Simulation summary

| crystal | system | theory | remark | result |
|---|---|---|---|---|
| SiMe3(NMe2) adsorbed on GaN(10-10), with one F on each top Ga and one H on each top N | molecularly adsorbed at 1.01 per nm² | rev-vdW-DF2//r2SCAN+rVV10 | not checked against measurements | electronic adsorption energy ΔE$_{ads}$, exothermic negative -0.57 eV |
| CH$_{3}$CH$_{2}$I on CH$_{2}$CHCHCH$_{2}$/Mo(110) at a precoverage of 1.8 CH$_{2}$CHCHCH$_{2}$/nm² | in-plane cell area 1.12 nm² | r2SCAN+rVV10//rev-vdW-DF2 | the same calculation in rev-vdW-DF2 missed its lab check on clean surfaces; the layer has a lower arrangement that the search missed | adsorbate binding energy (negative = attractive) -1.37 eV; E$_{ads}$ − E$_{ads}$(clean surface), positive if weaker 0.18 eV |
| MgCp2 adsorbed on Ge(100)-(2×1), with one OH and one H on each dimer, and every OH on the same side of the row | molecularly adsorbed at 0.78 per nm² | RPBE-D3//r2SCAN+rVV10 | not checked against measurements; partly dissociated, with a bond stretched by over 18% | electronic adsorption energy ΔE$_{ads}$, exothermic negative -0.90 eV |
| AlHCl$_{2}$ adsorbed on the ZrAl$_{3}$(110) surface, D0₂₃ structure, Al-terminated | - | optB88-vdW//rev-vdW-DF2 | the same calculation in rev-vdW-DF2 missed its lab check | adsorbate binding energy (negative = attractive) -2.11 eV; formation energy relative to Al(s), HCl(g) and H$_{2}$(g) -4.02 eV |